Simulation summary

r²SCAN gives intermetallic Fe$_7$CoRh$_6$ (space group R-3) a largest atomic moment of 3.37 μB, a magnetisation of 1.96 T, a size of the spin polarisation at Fermi level of 79 % and a lead of parallel spins over the best other order of 90 meV per magnetic atom.
r²SCAN+rVV10 gives Ti2VTeSe4 (space group P63/mmc) a largest atomic moment of 1.33 μB, a magnetisation of 0.00 T, a size of the spin polarisation at Fermi level of 0.00 % and a lead of parallel spins over the best other order of -7 meV per magnetic atom.
r²SCAN predicts that cadmium chromium telluride (CdCr$_2$Te$_2$) (space group P-4m2) has a largest atomic moment of 3.95 μB, a magnetisation of 0.01 T and a size of the spin polarisation at Fermi level of 13 %.
r²SCAN gives manganese aluminum nitride (MnAl$_3$N$_4$) (space group Pm) a largest atomic moment of 3.25 μB, a magnetisation of 0.54 T, a size of the spin polarisation at Fermi level of 100 % and a lead of parallel spins over the best other order of 22 meV per magnetic atom.
r²SCAN predicts that copper iridium oxide (CuIr$_2$O$_5$) (space group C2/c) has a largest atomic moment of 0.58 μB, a magnetisation of 0.00 T, a size of the spin polarisation at Fermi level of 0.00 % and a lead of parallel spins over the best other order of -13 meV per magnetic atom.
r²SCAN predicts that calcium antimonide (Ca$_3$Sb) (space group Cmcm) has a largest atomic moment of 0.07 μB, a magnetisation of 0.00 T, a size of the spin polarisation at Fermi level of 0.00 % and a lead of parallel spins over the best other order of -44 meV per magnetic atom.
r²SCAN+U predicts that bismuth copper oxide (BiCuO$_3$) (space group R3c) has a largest atomic moment of 0.81 μB, a magnetisation of 0.00 T and a lead of parallel spins over the best other order of -214 meV per magnetic atom.
r²SCAN+U gives strontium titanium oxide (SrTiO$_2$) (space group I4/mmm) a largest atomic moment of 0.73 μB, a magnetisation of 0.00 T and a size of the spin polarisation at Fermi level of 0.00 %.
r²SCAN gives barium gallium titanium nitride (Ba$_3$GaTiN$_4$) (space group Cmcm) (remark: the magnetic order is undecided) a largest atomic moment of 0.04 μB, a magnetisation of 0.04 T and a size of the spin polarisation at Fermi level of 10 %.
r²SCAN gives intermetallic TiMo$_4$Mn$_3$ (space group R-3m) a largest atomic moment of 2.65 μB, a magnetisation of 0.37 T, a size of the spin polarisation at Fermi level of 32 % and a lead of parallel spins over the best other order of 82 meV per magnetic atom.
r²SCAN predicts that SnZnAu3Fe3Mo (space group P4mm) (remark: the magnetic order is undecided) has a largest atomic moment of 3.16 μB, a magnetisation of 0.55 T, a size of the spin polarisation at Fermi level of 6 % and a lead of parallel spins over the best other order of 0.0 meV per magnetic atom.
r²SCAN+U predicts that nickel tungsten oxide (Ni$_2$WO$_5$) (space group P-1) has a largest atomic moment of 1.66 μB, a magnetisation of 0.00 T and a lead of parallel spins over the best other order of -16 meV per magnetic atom.
r²SCAN+U predicts that copper iron aluminum oxide (Cu$_2$FeAlO$_5$) (space group Cmcm) has a largest atomic moment of 3.63 μB, a magnetisation of 0.00 T, a size of the spin polarisation at Fermi level of 0.00 % and a lead of parallel spins over the best other order of -77 meV per magnetic atom.
r²SCAN gives copper zirconium oxide (Cu$_3$ZrO$_4$) (space group P-1) (remark: the magnetic order is undecided) a largest atomic moment of 0.61 μB, a magnetisation of 0.08 T, a size of the spin polarisation at Fermi level of 98 % and a lead of parallel spins over the best other order of 0.0 meV per magnetic atom.
r²SCAN+rVV10 gives LaRuF7 (space group P21/c) (remark: the magnetic order is undecided) a largest atomic moment of 1.16 μB, a magnetisation of 0.19 T and a lead of parallel spins over the best other order of 0.0 meV per magnetic atom.
r²SCAN+U+rVV10 gives nickel cobalt tin oxide (NiCo$_2$SnO$_6$) (space group C2/m) (remark: the magnetic order is undecided) a largest atomic moment of 2.47 μB, a magnetisation of 0.44 T, a size of the spin polarisation at Fermi level of 100 % and a lead of parallel spins over the best other order of 4 meV per magnetic atom.
r²SCAN+U gives iron chromium vanadium oxide (Fe$_2$CrVO$_6$) (space group R3) a largest atomic moment of 3.89 μB, a magnetisation of 0.58 T and a lead of parallel spins over the best other order of -157 meV per magnetic atom.
r²SCAN gives barium technetium oxide (Ba$_7$Tc$_8$O$_{24}$) (space group Pm-3m) a largest atomic moment of 1.28 μB, a magnetisation of 0.00 T, a size of the spin polarisation at Fermi level of 0.00 % and a lead of parallel spins over the best other order of -328 meV per magnetic atom.
r²SCAN+rVV10 gives umangite (Cu$_3$Se$_2$) (remark: the magnetic order is undecided) a largest atomic moment of 0.11 μB, a magnetisation of 0.07 T, a size of the spin polarisation at Fermi level of 22 % and a lead of parallel spins over the best other order of 1.3 meV per magnetic atom.
r²SCAN predicts that intermetallic ScFeAl$_2$ (space group Cmcm) (remark: the magnetic order is undecided) has a largest atomic moment of 2.34 μB, a magnetisation of 0.00 T, a size of the spin polarisation at Fermi level of 0.00 % and a lead of parallel spins over the best other order of -4 meV per magnetic atom.
r²SCAN gives europium titanium chromium arsenide (EuTiCr$_3$As$_5$) (space group Pnma) a largest atomic moment of 6.72 μB, a magnetisation of 0.00 T, a size of the spin polarisation at Fermi level of 0.00 % and a lead of parallel spins over the best other order of -53 meV per magnetic atom.
r²SCAN+rVV10 gives HfFe$_2$CuC$_2$O$_4$F$_{12}$ (space group C2/c) (remark: the magnetic order is undecided) a largest atomic moment of 3.99 μB, a magnetisation of 0.16 T and a lead of parallel spins over the best other order of -73 meV per magnetic atom.
r²SCAN gives intermetallic Ni$_{11}$Ir (space group P-3m1) a largest atomic moment of 0.85 μB, a magnetisation of 0.81 T, a size of the spin polarisation at Fermi level of 74 % and a lead of parallel spins over the best other order of 40 meV per magnetic atom.
r²SCAN gives CaCoCrWSe6 (space group P1) (remark: the magnetic order is undecided) a largest atomic moment of 2.97 μB, a magnetisation of 0.07 T, a size of the spin polarisation at Fermi level of 40 % and a lead of parallel spins over the best other order of -13 meV per magnetic atom.
r²SCAN gives La13CoPdBi10Te3 (space group R3) (remark: the magnetic order is undecided) a largest atomic moment of 1.60 μB, a magnetisation of 0.00 T, a size of the spin polarisation at Fermi level of 0.00 % and a lead of parallel spins over the best other order of -3 meV per magnetic atom.
r²SCAN+rVV10 gives chromium bismuth arsenide (CrBi$_3$As) (space group P-1) a largest atomic moment of 2.89 μB, a magnetisation of 0.00 T, a size of the spin polarisation at Fermi level of 5 % and a lead of parallel spins over the best other order of -105 meV per magnetic atom.
r²SCAN gives barium molybdenum oxide (Ba$_2$MoO$_4$) (space group Pnma) a largest atomic moment of 0.74 μB, a magnetisation of 0.00 T and a lead of parallel spins over the best other order of -14.4 meV per magnetic atom.
r²SCAN+rVV10 predicts that copper manganese chromium oxide (CuMnCrO$_4$) (space group Imma) has a largest atomic moment of 2.66 μB, a magnetisation of 0.00 T and a lead of parallel spins over the best other order of -8 meV per magnetic atom.
r²SCAN gives BaRuF6 (space group R-3) (remark: the magnetic order is undecided) a largest atomic moment of 1.16 μB, a magnetisation of 0.20 T and a lead of parallel spins over the best other order of 0.0 meV per magnetic atom.
GGA-PBEsol predicts that scandium vanadium nitride (ScVN$_2$) (space group Fd-3m) (remark: the magnetic order is undecided) has a largest atomic moment of 0.25 μB, a magnetisation of 0.00 T, a size of the spin polarisation at Fermi level of 0.00 % and a lead of parallel spins over the best other order of 0.0 meV per magnetic atom.
r²SCAN predicts that TiGeRuO6 (space group P42nm) has a largest atomic moment of 1.11 μB, a magnetisation of 0.00 T and a lead of parallel spins over the best other order of -14 meV per magnetic atom.
r²SCAN predicts that intermetallic Co$_2$Ru$_5$ (space group C2/m) has a largest atomic moment of 2.05 μB and a size of the spin polarisation at Fermi level of 19 %.